{"compound": "Ni(111) (clean surface)", "system": "surface Ni atom (bonded to 2 H and 9 Ni; 0.1 Å above the adsorbate-free surface's top heavy atom) beside the adsorbed product of the step H2 → H* + H* (H2 dissociates at a bond to H), at a coverage of 1.20/nm²", "method": "r²SCAN ΔSCF on r²SCAN+rVV10 geometries", "remark": "the product may have lower forms; about the mean of a spin-split line", "core-level Ni 2p3/2 binding-energy shift (relative to the substrate's own line) [eV]": -0.06, "initial-state part of the Ni 2p3/2 shift (relative to the substrate's own line) [eV]": -0.41, "final-state (screening) part of the Ni 2p3/2 shift (relative to the substrate's own line) [eV]": 0.35}